Calculated properties

Within RPBE on r2SCAN geometries, an La atom occupying an Cu site in amorphous Cu50Zr50 (site average) (remark: not checked against measurements; a learned potential made the glass; some hops differ from the host atom's; only 1 site gave a value; sites were chosen for an easy hop of the host's atom) is found to have a binding energy to a neighbouring Cu vacancy (positive if they attract) of -0.38 eV.
Within RPBE on r2SCAN geometries, an Nb atom occupying an Cu site in amorphous Cu50Ta50 (site average) (remark: not checked against measurements; a learned potential made the glass; only 1 site gave a value; sites were chosen for an easy hop of the host's atom) is found to have a binding energy to a neighbouring Cu vacancy (positive if they attract) of -0.15 eV and a barrier to hop into a neighbouring Cu vacancy of 0.55 eV.